Relaxed structures from a DFT study of interstitial Ga near the interface of amorphous Al2O3 on amorphous InGa3Zn2O8

They can include metastable forms and reference structures, such as a clean host or a free molecule. Learned potentials proposed many of the starting structures, and made any amorphous part.

A periodic cell (Al52Ga31In10O158Zn20, charge +1), relaxed in r2SCAN:
271
Lattice="11 0 0 0 11 0 0 0 25.3497" pbc="T T T"
Ga 8.352 3.901 0.222
O 7.863 9.389 0.212
O 0.274 9.916 0.286
In 2.505 3.915 0.446
Zn 7.575 0.345 0.707
Zn 3.598 0.674 0.683
O 5.584 7.21 0.701
Ga 9.58 9.1 0.92
Ga 5.531 5.247 0.959
Ga 3.436 7.36 1.01
O 8.95 5.468 1.114
O 5.783 3.204 1.209
O 3.675 5.483 1.168
In 10.98 6.196 1.224
O 1.512 7.739 1.197
O 8.986 2.812 1.589
O 2.979 2.285 1.665
Zn 10.93 2.871 1.7
O 3.288 10.096 1.727
O 0.359 0.987 1.789
Zn 1.43 9.73 1.909
O 8.985 10.564 2.119
O 6.27 0.354 2.162
O 0.801 4.476 2.298
O 9.861 7.796 2.308
Ga 6.033 2.094 2.613
Zn 8.291 6.398 2.718
O 6 5.517 2.795
O 3.934 7.823 2.799
O 7.258 7.999 3.079
Ga 10.264 0.384 3.184
Zn 8.718 3.632 3.271
Ga 5.627 7.288 3.35
Ga 2.802 1.986 3.442
Ga 3.85 9.856 3.449
In 7.288 10.018 3.446
O 0.37 9.833 3.612
O 4.627 2.519 3.847
O 7.268 2.457 3.942
Zn 4.753 4.553 3.869
O 0.955 6.724 3.879
Ga 10.706 8.069 3.935
O 2.849 0.324 4.141
Ga 1.274 4.815 4.055
O 8.751 5.238 4.248
O 9.975 1.903 4.275
Zn 2.794 7.146 4.328
O 5.425 9.772 4.383
O 1.753 2.959 4.551
O 3.117 5.224 4.699
O 8.689 10.7 4.885
O 2.98 8.899 5.089
Zn 1.6 10.298 5.142
Ga 8.284 1.531 5.232
O 5.22 7.224 5.191
Ga 5.462 2.418 5.546
O 5.868 4.236 5.589
O 10.051 8.001 5.627
Zn 10.675 2.933 5.841
O 0.522 4.709 5.802
Ga 4.686 8.867 5.967
O 6.627 1.11 6.089
In 7.809 4.969 6.105
Zn 4.814 5.822 6.381
O 8.707 2.892 6.535
In 2.438 3.862 6.51
Zn 10.737 6.329 6.519
In 9.134 9.571 6.646
O 4.017 2.415 6.726
O 0.55 10.281 6.728
O 7.107 9.096 7.147
O 4.621 10.398 7.058
O 0.927 2.47 7.392
O 9.172 5.757 7.425
Ga 6.427 10.802 7.427
O 1.204 7.035 7.599
Zn 1.536 0.634 7.671
O 6.338 5.875 7.652
O 3.649 5.098 7.786
O 4.267 7.973 7.829
Ga 0.819 8.768 7.839
O 8.68 0.243 8.014
Ga 4.413 1.831 8.416
In 7.989 2.287 8.559
Zn 2.847 6.758 8.596
O 10.076 8.964 8.597
O 6.114 1.164 8.72
In 6.277 7.768 8.678
Ga 3.912 9.713 8.71
O 3.11 0.657 8.858
Ga 5.361 4.733 8.89
O 2.081 9.378 8.975
Ga 0.323 2.733 9.147
Zn 8.668 5.171 9.116
O 7.068 4.036 9.453
O 9.648 3.337 9.576
O 5.573 9.62 9.646
O 0.196 0.862 9.653
O 4.461 3.203 9.651
Ga 9.55 10.891 9.679
O 1.627 3.872 9.805
O 7.899 7.066 9.893
Ga 9.497 7.958 10.036
O 5.16 6.115 10.135
Zn 1.855 10.979 10.297
O 8.236 1.037 10.525
Zn 6.337 0.2 10.561
O 2.44 6.929 10.747
Ga 3.076 3.225 10.826
O 10.319 6.496 10.84
O 9.674 9.538 11.08
In 1.057 5.335 11.215
Zn 6.925 5.78 11.165
O 3.019 9.83 11.315
O 2.412 1.657 11.518
In 9.256 2.538 11.669
Ga 4.202 6.458 11.717
O 5.337 1.026 12.032
Ga 2.2 8.401 12.02
O 10.951 3.704 12.148
O 3.319 4.659 12.06
O 8.308 4.794 12.266
O 5.969 6.897 12.435
Zn 3.7 0.175 12.506
Ga 9.481 6.211 12.495
Ga 1.107 1.428 12.842
O 10.307 1.004 12.866
Ga 9.906 9.309 12.915
O 3.464 7.536 13.079
O 8.683 7.794 13.069
O 0.631 8.406 13.102
Ga 6.193 1.924 13.336
O 0.134 5.831 13.415
O 8.039 2.204 13.524
Ga 6.769 8.143 13.532
O 2.012 10.973 13.537
O 6.017 3.76 13.559
Zn 4.129 4.186 13.741
O 6.694 9.951 13.752
Al 7.828 4.119 13.894
O 1.345 2.749 14.027
Al 0.143 4.071 13.964
Al 0.654 7.188 14.453
O 9.732 10.063 14.563
Ga 9.476 0.968 14.655
O 9.5 3.954 14.661
O 7.556 5.66 14.834
Al 3.78 7.532 14.883
O 5.556 1.383 15.046
O 4.233 5.72 15.035
O 5.801 7.621 15.123
O 3.435 9.317 15.159
Al 2.077 10.471 15.199
O 2.113 6.793 15.256
Al 6.505 10.83 15.251
O 3.345 3.434 15.486
Al 5.911 5.815 15.637
O 10.336 7.32 15.57
O 0.896 4.342 15.745
Al 1.541 2.535 15.814
O 8.052 0.444 15.896
O 10.582 1.923 15.94
Al 2.591 5.136 15.858
Al 8.729 6.561 15.94
O 2.353 0.98 16.052
Al 4.839 2.688 16.149
Al 9.973 9.05 16.101
O 0.747 9.651 16.071
O 8.268 8.306 16.157
Al 9.779 3.527 16.446
O 5.877 4.134 16.448
O 5.785 9.843 16.505
Al 6.61 8.262 16.782
Al 4.136 9.386 16.806
O 8.118 2.859 17.026
O 9.026 5.153 16.993
O 4.116 7.654 17.034
O 6.793 6.393 17.182
Al 7.346 4.412 17.425
Al 8.001 1.188 17.516
O 2.652 5.309 17.604
O 4.417 1.956 17.655
O 2.962 10.236 17.667
O 1.647 2.622 17.75
Al 1.236 9.651 17.806
Al 2.777 1.066 17.924
O 10.267 9.158 18.103
O 10.417 3.488 18.202
Al 2.936 6.979 18.164
O 1.486 7.976 18.245
O 6.601 0.588 18.376
Al 1.301 4.356 18.397
O 9.451 0.833 18.465
Al 0.013 1.823 18.521
O 6.897 8.543 18.515
O 0.989 0.254 18.575
O 0.219 5.747 18.59
Al 9.558 5.078 18.962
Al 7.329 6.851 18.984
Al 10.848 7.45 18.967
O 7.579 4.81 19.127
O 9.085 6.893 19.053
Al 5.225 1.558 19.227
Al 9.552 10.29 19.36
Al 6.443 10.035 19.499
O 4.744 9.374 19.608
O 3.471 0.98 19.674
O 3.536 6.801 19.786
O 6.053 2.91 20.141
O 1.981 4.266 20.097
O 6.026 6.454 20.12
O 0.564 1.937 20.234
O 8.072 10.151 20.243
Al 1.079 0.193 20.483
Al 6.211 4.704 20.56
Al 4.962 7.858 20.616
O 2.177 9.772 20.584
O 5.761 0.462 20.653
O 9.873 4.731 20.68
O 0.266 7.515 20.687
Al 3.857 10.503 20.683
O 10.544 10.35 20.776
Al 3.029 5.517 20.861
Al 1.392 3.044 21.268
O 4.452 4.604 21.401
Al 6.656 1.81 21.505
Al 1.805 8.185 21.546
O 6.343 8.705 21.468
Al 0.128 5.845 21.566
O 3.674 8.233 21.88
Al 7.715 9.627 21.905
O 8.338 2.369 21.956
O 7.268 4.894 22.043
O 1.883 6.282 21.951
Al 8.95 4.226 22.144
O 1.089 0.453 22.274
O 2.767 2.468 22.274
O 0.493 4.004 22.402
O 3.983 10.947 22.493
Al 10.715 10.216 22.604
Al 4.21 3.405 22.684
O 9.189 9.081 22.723
O 7.191 0.151 22.844
O 9.848 6.042 22.783
O 5.701 2.472 22.854
O 0.908 8.87 23.042
Al 2.56 0.843 23.066
O 5.079 6.42 23.382
Al 8.551 1.435 23.476
Al 6.646 5.785 23.452
Al 4.276 7.931 23.485
Al 5.455 10.837 23.521
Al 9.318 7.493 23.556
O 10.028 0.506 23.885
O 9.318 3.731 23.93
O 7.64 7.144 24.026
Al 0.083 3.969 24.081
O 5.476 9.16 24.097
O 4.1 3.514 24.44
O 2.958 8.043 24.642
O 2.145 0.554 24.713
Al 5.747 2.613 24.781
O 6.685 4.605 24.83
Al 1.133 8.419 24.79
O 5.161 0.882 24.903
O 7.57 1.946 24.872
O 0.968 5.18 24.984
O 10.345 7.723 24.983
O 0.56 2.606 25.097
Al 6.644 8.222 25.065
Al 0.442 0.767 25.257

A periodic cell (Al52Ga31In10O158Zn20, charge +2, net moment 1 μB), relaxed in r2SCAN:
271
Lattice="11 0 0 0 11 0 0 0 25.3497" pbc="T T T"
Ga 8.351 3.885 0.216
O 7.853 9.38 0.22
O 0.271 9.911 0.284
In 2.508 3.909 0.433
Zn 7.546 0.33 0.691
Zn 3.597 0.675 0.671
O 5.592 7.208 0.72
Ga 9.576 9.096 0.915
Ga 5.534 5.241 0.952
Ga 3.433 7.35 1.003
O 8.945 5.451 1.123
O 5.785 3.197 1.207
O 3.677 5.475 1.172
In 10.973 6.19 1.215
O 1.509 7.731 1.199
O 8.984 2.801 1.593
O 2.981 2.285 1.665
Zn 10.93 2.874 1.683
O 3.285 10.106 1.73
O 0.367 0.99 1.776
Zn 1.431 9.717 1.898
O 8.979 10.555 2.125
O 6.264 0.347 2.17
O 0.788 4.475 2.309
O 9.858 7.79 2.31
Ga 6.03 2.089 2.609
Zn 8.291 6.398 2.713
O 5.999 5.506 2.795
O 3.928 7.824 2.795
O 7.259 7.986 3.112
Ga 10.273 0.385 3.154
Zn 8.699 3.647 3.251
Ga 5.621 7.279 3.333
Ga 2.797 1.98 3.437
Ga 3.85 9.863 3.445
In 7.284 10.007 3.442
O 0.365 9.831 3.605
O 4.624 2.52 3.848
O 7.259 2.457 3.95
Zn 4.742 4.55 3.854
O 0.943 6.716 3.905
Ga 10.701 8.069 3.934
Ga 1.264 4.809 4.059
O 2.853 0.326 4.154
O 9.983 1.871 4.28
O 8.755 5.234 4.252
Zn 2.788 7.137 4.306
O 5.416 9.776 4.395
O 1.75 2.946 4.559
O 3.114 5.212 4.705
O 8.653 10.686 4.908
O 2.955 8.889 5.083
Zn 1.586 10.298 5.126
Ga 8.292 1.524 5.218
O 5.2 7.221 5.184
Ga 5.473 2.427 5.534
O 5.874 4.243 5.593
O 10.066 8.012 5.639
Zn 10.696 2.911 5.824
O 0.529 4.694 5.817
Ga 4.647 8.851 5.952
O 6.636 1.131 6.112
In 7.814 4.961 6.101
Zn 4.814 5.818 6.375
O 8.724 2.884 6.521
In 2.45 3.847 6.5
Zn 10.737 6.322 6.507
O 4.039 2.414 6.734
In 9.146 9.581 6.652
O 0.56 10.282 6.728
O 4.592 10.371 7.054
O 7.13 9.114 7.188
O 0.941 2.455 7.402
O 9.171 5.755 7.421
Ga 6.383 10.788 7.386
O 1.197 7.023 7.608
Zn 1.559 0.62 7.67
O 6.333 5.892 7.652
O 3.656 5.083 7.787
O 4.256 7.958 7.844
Ga 0.824 8.76 7.824
O 8.77 0.258 8.015
Ga 4.431 1.824 8.422
In 8.008 2.236 8.517
Zn 2.841 6.738 8.587
O 10.085 8.949 8.591
O 6.121 1.12 8.716
In 6.275 7.767 8.675
Ga 3.904 9.694 8.724
O 3.124 0.654 8.861
Ga 5.366 4.72 8.877
O 2.068 9.39 8.97
Ga 0.326 2.728 9.148
Zn 8.629 5.141 9.09
O 7.064 3.963 9.325
O 9.644 3.314 9.566
O 0.21 0.871 9.688
O 4.466 3.194 9.656
O 5.559 9.591 9.665
Ga 9.577 10.888 9.688
O 1.623 3.873 9.81
O 7.909 7.054 9.878
Ga 9.51 7.943 10.023
O 5.188 6.071 10.159
Zn 1.871 10.989 10.302
O 8.242 1.015 10.52
Zn 6.338 0.18 10.557
O 2.441 6.919 10.736
Ga 3.077 3.219 10.822
O 10.337 6.5 10.838
O 9.683 9.527 11.066
In 1.064 5.331 11.229
Zn 6.932 5.857 11.202
O 3.025 9.82 11.305
O 2.419 1.654 11.517
In 9.262 2.519 11.655
Ga 4.194 6.457 11.714
O 5.336 1.015 12.018
Ga 2.198 8.399 12.017
O 10.929 3.715 12.136
O 3.299 4.655 12.053
O 8.294 4.819 12.236
O 5.945 6.957 12.427
Zn 3.711 0.156 12.511
Ga 9.494 6.21 12.491
Ga 1.117 1.416 12.846
O 10.314 1.002 12.852
Ga 9.903 9.301 12.904
O 8.681 7.793 13.041
O 3.441 7.519 13.076
O 0.625 8.4 13.082
Ga 6.188 1.93 13.316
O 0.154 5.831 13.395
O 8.034 2.221 13.476
O 6.007 3.769 13.518
Ga 6.77 8.163 13.544
O 2.017 10.958 13.527
Zn 4.122 4.188 13.738
O 6.702 9.97 13.739
Al 7.819 4.13 13.866
O 1.351 2.756 14.005
Al 0.139 4.07 13.957
Al 0.656 7.191 14.447
O 9.733 10.06 14.545
Ga 9.484 0.961 14.647
O 9.49 3.963 14.637
O 7.547 5.671 14.806
Al 3.778 7.534 14.885
O 5.557 1.395 15.026
O 4.232 5.723 15.021
O 5.799 7.629 15.117
O 3.444 9.32 15.145
Al 2.084 10.469 15.199
Al 6.505 10.841 15.243
O 2.11 6.798 15.256
O 3.344 3.438 15.473
O 10.323 7.316 15.544
Al 5.91 5.821 15.628
O 0.893 4.345 15.723
Al 1.54 2.54 15.801
O 8.056 0.454 15.877
O 10.581 1.931 15.906
Al 2.587 5.139 15.851
Al 8.715 6.563 15.935
O 2.351 0.987 16.033
Al 4.838 2.692 16.14
O 8.265 8.314 16.136
Al 9.973 9.046 16.092
O 0.746 9.645 16.054
Al 9.771 3.528 16.432
O 5.879 4.138 16.428
O 5.787 9.849 16.493
Al 6.614 8.27 16.777
Al 4.14 9.388 16.802
O 8.114 2.857 17.01
O 9.022 5.149 16.975
O 4.112 7.654 17.019
O 6.804 6.398 17.163
Al 7.345 4.408 17.416
Al 8.001 1.188 17.508
O 4.417 1.956 17.642
O 2.652 5.307 17.594
O 2.954 10.239 17.642
O 1.643 2.624 17.736
Al 1.23 9.65 17.795
Al 2.773 1.068 17.914
O 10.265 9.158 18.086
O 10.411 3.484 18.187
Al 2.934 6.978 18.155
O 1.484 7.975 18.234
O 6.601 0.587 18.366
Al 1.305 4.354 18.395
O 9.453 0.831 18.45
Al 0.012 1.824 18.521
O 6.899 8.542 18.507
O 0.989 0.255 18.564
O 0.219 5.742 18.58
Al 9.558 5.074 18.954
Al 7.331 6.85 18.978
O 9.087 6.89 19.036
Al 10.85 7.445 18.959
O 7.578 4.811 19.115
Al 5.225 1.557 19.217
Al 9.552 10.289 19.349
Al 6.443 10.032 19.499
O 4.739 9.374 19.59
O 3.47 0.979 19.66
O 3.536 6.799 19.775
O 6.051 2.911 20.133
O 1.985 4.263 20.091
O 6.027 6.454 20.112
O 0.566 1.936 20.228
O 8.075 10.155 20.235
Al 1.081 0.189 20.476
O 5.759 0.461 20.644
Al 6.209 4.704 20.554
Al 4.958 7.859 20.601
O 2.18 9.77 20.577
O 9.871 4.73 20.672
O 0.266 7.512 20.678
Al 3.859 10.504 20.672
O 10.546 10.345 20.764
Al 3.03 5.517 20.856
Al 1.394 3.042 21.263
O 4.454 4.608 21.402
O 6.34 8.715 21.447
Al 6.655 1.81 21.497
Al 1.805 8.182 21.538
Al 0.128 5.843 21.559
O 1.882 6.28 21.945
O 3.676 8.224 21.872
Al 7.716 9.626 21.895
O 8.337 2.366 21.951
O 7.267 4.892 22.037
Al 8.95 4.222 22.137
O 1.088 0.449 22.267
O 2.768 2.464 22.269
O 0.493 4.003 22.395
O 3.984 10.943 22.486
Al 10.715 10.21 22.594
Al 4.211 3.402 22.678
O 9.188 9.077 22.717
O 7.192 0.146 22.84
O 5.701 2.467 22.85
O 9.851 6.037 22.78
O 0.907 8.864 23.037
Al 2.56 0.838 23.056
Al 6.647 5.778 23.448
O 5.079 6.417 23.405
Al 8.551 1.428 23.469
Al 9.317 7.489 23.548
Al 4.272 7.927 23.479
Al 5.456 10.83 23.513
O 10.029 0.501 23.88
O 9.318 3.729 23.927
O 7.641 7.138 24.024
Al 0.083 3.97 24.073
O 5.474 9.153 24.091
O 4.102 3.506 24.437
O 2.956 8.039 24.642
O 2.146 0.55 24.706
Al 5.75 2.608 24.774
O 6.686 4.597 24.828
Al 1.129 8.413 24.784
O 5.173 0.872 24.904
O 7.574 1.942 24.87
O 0.969 5.176 24.985
O 10.34 7.718 24.983
O 0.563 2.606 25.09
Al 6.639 8.212 25.058
Al 0.442 0.763 25.242

A periodic cell (Al52Ga31In10O158Zn20, charge +2, net moment 1 μB), relaxed in r2SCAN:
271
Lattice="11 0 0 0 11 0 0 0 25.3497" pbc="T T T"
O 7.845 9.379 0.215
Ga 8.323 3.894 0.256
O 0.273 9.921 0.284
In 2.511 3.914 0.432
Zn 7.484 0.311 0.621
Zn 3.606 0.676 0.671
O 5.588 7.216 0.715
Ga 5.531 5.253 0.946
Ga 9.573 9.108 0.912
Ga 3.433 7.361 0.999
O 8.948 5.468 1.1
O 5.805 3.209 1.201
O 3.675 5.483 1.165
In 10.978 6.203 1.213
O 1.51 7.742 1.196
O 9.002 2.818 1.607
O 2.995 2.29 1.663
Zn 10.944 2.885 1.694
O 3.287 10.108 1.729
O 0.376 1.002 1.782
Zn 1.433 9.719 1.9
O 8.984 10.558 2.117
O 6.266 0.354 2.156
O 0.8 4.49 2.304
O 9.86 7.793 2.305
Ga 6.038 2.094 2.603
Zn 8.293 6.396 2.71
O 6.002 5.515 2.788
O 3.931 7.829 2.792
O 7.265 7.99 3.104
Ga 10.271 0.388 3.15
Zn 8.719 3.63 3.283
Ga 5.626 7.287 3.331
Ga 2.805 1.985 3.434
Ga 3.856 9.868 3.443
In 7.292 10.015 3.423
O 0.368 9.837 3.605
O 4.632 2.526 3.843
Zn 4.751 4.556 3.853
O 0.949 6.725 3.904
Ga 10.701 8.075 3.93
O 7.261 2.452 3.953
Ga 1.273 4.818 4.057
O 2.859 0.332 4.153
O 9.981 1.879 4.278
O 8.758 5.238 4.251
Zn 2.793 7.145 4.307
O 5.426 9.781 4.386
O 1.755 2.954 4.551
O 3.121 5.22 4.704
O 8.656 10.687 4.903
O 2.965 8.896 5.082
Zn 1.593 10.303 5.126
Ga 8.293 1.519 5.226
O 5.208 7.226 5.181
Ga 5.48 2.43 5.53
O 5.879 4.248 5.59
O 10.064 8.011 5.634
Zn 10.695 2.919 5.828
O 0.533 4.699 5.813
Ga 4.66 8.859 5.947
O 6.639 1.134 6.119
In 7.815 4.969 6.103
Zn 4.814 5.824 6.373
O 8.726 2.886 6.521
In 2.453 3.849 6.497
Zn 10.739 6.324 6.506
In 9.143 9.578 6.648
O 4.044 2.42 6.73
O 0.559 10.282 6.724
O 4.599 10.376 7.052
O 7.127 9.113 7.185
O 0.942 2.461 7.399
O 9.175 5.756 7.423
Ga 6.389 10.791 7.396
O 1.198 7.026 7.607
Zn 1.55 0.622 7.674
O 6.333 5.895 7.65
O 3.656 5.088 7.784
O 4.257 7.962 7.843
Ga 0.824 8.763 7.824
O 8.759 0.256 8.012
Ga 4.43 1.828 8.419
In 8.006 2.241 8.519
Zn 2.842 6.742 8.587
O 10.084 8.951 8.588
O 6.12 1.126 8.72
In 6.273 7.769 8.676
Ga 3.905 9.698 8.719
O 3.123 0.656 8.856
Ga 5.365 4.723 8.877
O 2.069 9.392 8.969
Ga 0.326 2.733 9.147
Zn 8.633 5.145 9.094
O 7.063 3.969 9.326
O 9.643 3.317 9.566
O 0.211 0.87 9.672
O 4.463 3.197 9.654
O 5.561 9.598 9.66
Ga 9.576 10.889 9.683
O 1.623 3.875 9.811
O 7.908 7.056 9.877
Ga 9.509 7.946 10.022
O 5.185 6.074 10.159
Zn 1.873 10.993 10.302
O 8.243 1.018 10.518
Zn 6.337 0.185 10.56
O 2.44 6.922 10.737
Ga 3.076 3.219 10.823
O 10.334 6.499 10.834
O 9.682 9.529 11.063
In 1.064 5.334 11.228
Zn 6.93 5.858 11.201
O 3.026 9.822 11.305
O 2.416 1.653 11.516
In 9.262 2.521 11.657
Ga 4.193 6.459 11.717
O 5.335 1.016 12.021
Ga 2.199 8.403 12.018
O 10.927 3.719 12.134
O 3.298 4.657 12.053
O 8.293 4.82 12.233
O 5.944 6.957 12.427
Zn 3.712 0.153 12.516
Ga 9.493 6.21 12.489
Ga 1.117 1.412 12.849
O 10.314 1.001 12.85
Ga 9.901 9.302 12.902
O 8.679 7.793 13.037
O 3.44 7.522 13.078
O 0.623 8.402 13.079
Ga 6.188 1.929 13.321
O 0.154 5.834 13.391
O 8.034 2.221 13.478
O 6.006 3.768 13.515
Ga 6.767 8.163 13.546
O 2.019 10.956 13.531
Zn 4.121 4.187 13.739
O 6.697 9.97 13.741
Al 7.817 4.132 13.865
O 1.351 2.758 14.002
Al 0.138 4.072 13.955
Al 0.655 7.194 14.446
O 9.729 10.06 14.543
Ga 9.479 0.96 14.647
O 9.488 3.968 14.633
O 7.544 5.672 14.804
Al 3.777 7.538 14.89
O 5.554 1.393 15.029
O 4.229 5.724 15.019
O 5.797 7.628 15.118
O 3.447 9.323 15.152
Al 2.087 10.47 15.207
Al 6.501 10.839 15.247
O 2.107 6.802 15.256
O 3.342 3.439 15.473
O 10.32 7.318 15.541
Al 5.906 5.82 15.628
O 0.892 4.348 15.717
Al 1.539 2.545 15.798
Al 2.586 5.142 15.849
O 8.053 0.453 15.877
O 10.579 1.933 15.9
Al 8.713 6.563 15.932
O 2.35 0.993 16.032
Al 4.833 2.691 16.145
O 8.262 8.314 16.135
Al 9.969 9.047 16.092
O 0.742 9.646 16.054
Al 9.767 3.527 16.427
O 5.875 4.136 16.426
O 5.785 9.845 16.497
Al 6.612 8.267 16.779
Al 4.139 9.387 16.815
O 8.111 2.857 17.002
O 9.02 5.15 16.971
O 4.104 7.651 17.017
O 6.8 6.394 17.163
Al 7.341 4.407 17.412
Al 7.993 1.189 17.509
O 4.414 1.961 17.65
O 2.647 5.308 17.591
O 2.944 10.245 17.637
O 1.638 2.629 17.733
Al 1.223 9.654 17.796
Al 2.769 1.075 17.916
O 10.258 9.161 18.088
O 10.408 3.489 18.183
Al 2.924 6.979 18.154
O 1.478 7.981 18.242
O 6.597 0.586 18.365
O 9.45 0.837 18.445
Al 1.3 4.358 18.392
Al 0.007 1.827 18.517
O 6.894 8.534 18.509
O 0.981 0.258 18.562
O 0.217 5.75 18.569
Al 9.556 5.08 18.937
Al 7.323 6.843 18.982
O 9.079 6.89 19.032
Al 10.841 7.45 18.962
O 7.578 4.799 19.113
Al 5.226 1.559 19.227
Al 9.544 10.298 19.35
Al 6.431 10.018 19.502
O 4.72 9.36 19.568
O 3.447 0.987 19.661
O 3.526 6.794 19.773
O 1.977 4.268 20.091
O 6.015 6.433 20.106
O 0.558 1.941 20.224
O 6.065 2.879 20.168
O 8.066 10.175 20.233
Al 1.08 0.194 20.471
O 5.716 0.435 20.626
Al 6.207 4.677 20.554
Al 4.951 7.851 20.585
O 2.176 9.773 20.579
O 9.878 4.755 20.659
O 0.25 7.511 20.687
Al 3.864 10.51 20.662
O 10.542 10.351 20.763
Al 3.027 5.517 20.858
Al 1.395 3.04 21.257
O 4.449 4.604 21.4
O 6.345 8.709 21.409
Al 1.799 8.191 21.537
Al 6.675 1.729 21.551
Al 0.126 5.845 21.562
O 8.355 2.393 21.934
O 1.875 6.281 21.948
O 3.672 8.218 21.865
Al 7.695 9.656 21.898
O 7.27 4.904 22.034
Al 8.947 4.24 22.099
O 1.078 0.463 22.264
O 2.764 2.471 22.272
O 0.481 3.995 22.388
O 3.967 10.942 22.486
Al 10.699 10.235 22.595
Al 4.215 3.399 22.676
O 9.174 9.098 22.726
O 7.112 0.164 22.78
O 9.842 6 22.811
O 5.705 2.475 22.859
O 0.895 8.879 23.034
Al 2.553 0.841 23.052
Al 6.642 5.789 23.438
O 5.07 6.415 23.409
Al 8.734 1.719 23.546
Al 9.315 7.495 23.541
Al 4.264 7.926 23.472
Al 5.445 10.829 23.501
O 10.057 0.565 23.904
O 9.326 3.608 23.92
O 7.637 7.147 24.008
Al 0.098 3.978 24.07
O 5.468 9.149 24.08
O 4.104 3.505 24.439
O 2.95 8.046 24.637
O 2.155 0.557 24.707
Al 5.75 2.605 24.766
O 6.697 4.617 24.824
Al 1.126 8.427 24.779
O 5.192 0.861 24.913
O 7.572 1.97 24.877
O 0.965 5.192 24.978
O 10.337 7.729 24.976
Al 6.633 8.214 25.046
O 0.591 2.625 25.1
Al 0.459 0.774 25.254
